Computed values

When an In atom (bonded to 6 O at 2.09 to 2.38 Å) in amorphous indium-zinc oxide (1:1 In:Zn) (defect-free, quenched sample 2) is calculated with r2SCAN with semicore states (remark: such values missed their lab check, which had only other elements; a learned potential made the glass), the C_Q (e²qQ/h) of ¹¹⁵In is -135 MHz.

We ran r2SCAN on an In atom (bonded to 5 O; 3.04 Å from the defect) at an O vacancy holding one H (charge +1; as H on metal; the missing O was bonded to 1 In, 1 Ga and 2 Zn; nearest metals Ga at 2.0 Å, Zn at 2.2 Å, Zn at 2.4 Å, In at 3.0 Å and Ga at 3.1 Å) in amorphous InGaZnO4 (remark: such values missed their lab check, which had only other elements; a learned potential made the glass) and found that its C_Q (e²qQ/h) of ¹¹⁵In is -182 MHz and its asymmetry η$_{Q}$ of the quadrupole coupling tensor is 0.47.

When an In atom (bonded to 5 O; 2.58 Å from the defect) at interstitial H (charge +1; as a hydroxyl; nearest metals Ga at 2.4 Å, In at 2.6 Å, In at 2.6 Å, Zn at 2.7 Å and In at 2.8 Å) in amorphous multicomponent oxide with In, Ga and Zn cations in a mole ratio of 3:1:2 is calculated with LAK on r2SCAN geometries (remark: such values missed their lab check, which had only other elements; a learned potential made the glass; the sign means little, as η is near 1), the C_Q (e²qQ/h) of ¹¹⁵In is 164 MHz.

We ran r2SCAN on an In atom (bonded to 4 O; to 5 O without the defect; 2.72 Å from the defect) at an O vacancy (charge +2; the missing O was bonded to 2 In and 1 Ga; nearest metals In at 2.1 Å, In at 2.7 Å, Ga at 3.0 Å, Ga at 3.1 Å and Ga at 3.2 Å) in amorphous indium-gallium oxide (1:1 In:Ga) (remark: such values missed their lab check, which had only other elements; a learned potential made the glass; includes a lasting rearrangement of the glass; the sign means little, as η is near 1) and found that its C_Q (e²qQ/h) of ¹¹⁵In is -244 MHz and its asymmetry η$_{Q}$ of the quadrupole coupling tensor is 0.97.

When an In atom (neighbours O at 2.05, 2.12, 2.13, 2.15 and 2.35 Å; nearest metal In at 3.10 Å; 2.44 Å from the defect) at interstitial H (charge +1; as a hydroxyl; nearest metals In at 2.4 Å, In at 2.8 Å, Zn at 2.8 Å, In at 2.8 Å and In at 2.9 Å) in amorphous multicomponent oxide with In, Ga and Zn cations in a mole ratio of 3:1:1 is calculated with LAK on r2SCAN geometries (remark: such values missed their lab check, which had only other elements; a learned potential made the glass), the C_Q (e²qQ/h) of ¹¹⁵In is -187 MHz and the asymmetry η$_{Q}$ of the quadrupole coupling tensor is 0.38.

We ran HSE06 on r2SCAN geometries on an In atom (bonded to 6 O; 3.92 Å from the defect) at an O vacancy holding one H (charge -1; as H on metal; the missing O was bonded to 3 In and 1 Zn; nearest metals Zn at 1.9 Å, In at 2.2 Å, In at 2.6 Å, In at 3.1 Å and Zn at 3.7 Å) in amorphous multicomponent oxide with In, Ga and Zn cations in a mole ratio of 1:1:2 (remark: such values missed their lab check, which had only other elements; a learned potential made the glass; metals trap two of the electrons, and in HSE06 such forms are almost never as stable as charge +1; includes a lasting rearrangement of the glass) and found that its C_Q (e²qQ/h) of ¹¹⁵In is 174 MHz.

When an In atom (bonded to 6 O at 2.15 to 2.31 Å) in amorphous multicomponent oxide with In, Ga and Zn cations in a mole ratio of 2:1:3 (defect-free, quenched sample 1) is calculated with r2SCAN (remark: such values missed their lab check, which had only other elements; a learned potential made the glass; the sign means little, as η is near 1), the C_Q (e²qQ/h) of ¹¹⁵In is -104 MHz and the asymmetry η$_{Q}$ of the quadrupole coupling tensor is 0.95.

We ran r2SCAN on an In atom (neighbours O at 2.13, 2.17, 2.21, 2.22, 2.23 and 2.25 Å; nearest metal Zn at 3.07 Å; 2.38 Å from the defect) at interstitial H (charge +1; as a hydroxyl; nearest metals In at 2.4 Å, In at 2.6 Å, In at 2.7 Å, Zn at 2.7 Å and In at 3.1 Å) in amorphous multicomponent oxide with In, Ga and Zn cations in a mole ratio of 4:1:1 (remark: such values missed their lab check, which had only other elements; a learned potential made the glass) and found that its C_Q (e²qQ/h) of ¹¹⁵In is 192 MHz and its asymmetry η$_{Q}$ of the quadrupole coupling tensor is 0.65.

When an In atom (neighbours O at 2.13, 2.15, 2.16 and 2.17 Å; H at 1.82 Å; nearest metal In at 3.17 Å; 1.82 Å from the defect) at an O vacancy holding one H (charge -1; as H on metal; the missing O was bonded to 3 In; nearest metals In at 2.1 Å, In at 2.2 Å, In at 2.3 Å, In at 2.6 Å and In at 3.6 Å) in amorphous In-Ga-Zn oxide (In:Ga:Zn = 10:1:1) is calculated with HSE06 on r2SCAN geometries (remark: such values missed their lab check, which had only other elements; a learned potential made the glass; it may ionize in a larger cell; metals trap two of the electrons, and in HSE06 such forms are almost never as stable as charge +1), the C_Q (e²qQ/h) of ¹¹⁵In is 320 MHz and the asymmetry η$_{Q}$ of the quadrupole coupling tensor is 0.12.

We ran r2SCAN with semicore states on an In atom (bonded to 5 O at 2.03 to 2.26 Å) in amorphous In-Ga-Zn oxide (In:Ga:Zn = 5:1:6) (defect-free, quenched sample 3) (remark: such values missed their lab check, which had only other elements; a learned potential made the glass) and found that its C_Q (e²qQ/h) of ¹¹⁵In is 307 MHz.

When an In atom (bonded to 5 O at 2.12 to 2.28 Å) in amorphous indium-zinc oxide (5:1 In:Zn) (defect-free, quenched sample 1) is calculated with HSE06 on r2SCAN geometries (remark: such values missed their lab check, which had only other elements; a learned potential made the glass; the sign means little, as η is near 1), the C_Q (e²qQ/h) of ¹¹⁵In is -196 MHz.

When an In atom (with a share of the trapped electrons; neighbours O at 2.06, 2.13 and 2.20 Å; nearest metal Zn at 2.56 Å; 2.83 Å from the defect) at interstitial H (charge -1; as a hydroxyl; nearest metals Zn at 2.7 Å, In at 2.8 Å, In at 2.8 Å, In at 2.8 Å and Zn at 2.9 Å) in amorphous multicomponent oxide with In, Ga and Zn cations in a mole ratio of 5:1:3 is calculated with r2SCAN (remark: such values missed their lab check, which had only other elements; a learned potential made the glass; it may ionize in a larger cell; metals trap two of the electrons, and in HSE06 such forms are almost never as stable as charge +1; includes a lasting rearrangement of the glass), the C_Q (e²qQ/h) of ¹¹⁵In is -422 MHz and the asymmetry η$_{Q}$ of the quadrupole coupling tensor is 0.55.

We ran LAK on r2SCAN geometries on an In atom (bonded to 5 O; 2.97 Å from the defect) at an O vacancy holding one H (charge +1; as H on metal; the missing O was bonded to 1 In and 2 Ga; nearest metals Ga at 2.1 Å, Ga at 2.5 Å, In at 3.1 Å, Ga at 3.2 Å and Ga at 3.6 Å) in amorphous indium-gallium oxide (2:1 In:Ga) (remark: such values missed their lab check, which had only other elements; a learned potential made the glass) and found that its C_Q (e²qQ/h) of ¹¹⁵In is 260 MHz.

When an In atom (bonded to 6 O at 2.12 to 2.34 Å) in a-In$_{2}$O$_{3}$ (defect-free, quenched sample 3) is calculated with r2SCAN (remark: such values missed their lab check, which had only other elements; a learned potential made the glass), the C_Q (e²qQ/h) of ¹¹⁵In is 188 MHz and the asymmetry η$_{Q}$ of the quadrupole coupling tensor is 0.58.

When an In atom (bonded to 5 O; to 6 O without the defect; 3.62 Å from the defect) at an O vacancy holding one H (charge +1; as H on metal; the missing O was bonded to 4 In; nearest metals In at 2.1 Å, In at 2.2 Å, In at 2.3 Å, Ga at 3.3 Å and In at 3.6 Å) in amorphous indium-gallium oxide (1:2 In:Ga) is calculated with LAK on r2SCAN geometries (remark: such values missed their lab check, which had only other elements; a learned potential made the glass), the C_Q (e²qQ/h) of ¹¹⁵In is -375 MHz.

We ran r2SCAN on an In atom (bonded to 4 O; 3.69 Å from the defect) at interstitial H (charge -1; as H on metal; nearest metals In at 1.9 Å, In at 1.9 Å, Zn at 3.0 Å, Ga at 3.3 Å and In at 3.4 Å) in amorphous multicomponent oxide with In, Ga and Zn cations in a mole ratio of 2:2:1 (remark: such values missed their lab check, which had only other elements; a learned potential made the glass; usually not the lowest form at this charge) and found that its C_Q (e²qQ/h) of ¹¹⁵In is -286 MHz and its asymmetry η$_{Q}$ of the quadrupole coupling tensor is 0.83.

When an In atom (with a share of the trapped electrons; neighbours O at 2.09, 2.15, 2.32 and 2.36 Å; nearest metal Ga at 2.67 Å; 1.62 Å from the defect) at an O vacancy (charge 0; the missing O was bonded to 1 In, 2 Ga and 1 Zn; nearest metals Ga at 1.6 Å, In at 1.6 Å, Zn at 1.9 Å, Ga at 3.2 Å and Ga at 3.2 Å) in amorphous multicomponent oxide with In, Ga and Zn cations in a mole ratio of 1:2:1 is calculated with HSE06 on r2SCAN geometries (remark: such values missed their lab check, which had only other elements; a learned potential made the glass; includes a lasting rearrangement of the glass; the sign means little, as η is near 1), the C_Q (e²qQ/h) of ¹¹⁵In is 256 MHz and the asymmetry η$_{Q}$ of the quadrupole coupling tensor is 0.91.

When an In atom (bonded to 5 O at 2.06 to 2.41 Å) in amorphous multicomponent oxide with In, Ga and Zn cations in a mole ratio of 4:2:3 (defect-free, quenched sample 6) is calculated with r2SCAN with semicore states (remark: such values missed their lab check, which had only other elements; a learned potential made the glass), the C_Q (e²qQ/h) of ¹¹⁵In is 166 MHz.

We ran LAK on r2SCAN geometries on an In atom (bonded to 5 O and 1 H; to 5 O without the defect; 2.01 Å from the defect) at an O vacancy holding one H (charge -1; as H on metal; the missing O was bonded to 3 In and 1 Ga; nearest metals In at 2.0 Å, Ga at 2.1 Å, In at 2.5 Å, In at 3.3 Å and In at 3.6 Å) in amorphous indium-gallium oxide (3:1 In:Ga) (remark: such values missed their lab check, which had only other elements; a learned potential made the glass; it may ionize in a larger cell; metals trap two of the electrons, and in HSE06 such forms are almost never as stable as charge +1; includes a lasting rearrangement of the glass) and found that its C_Q (e²qQ/h) of ¹¹⁵In is -209 MHz.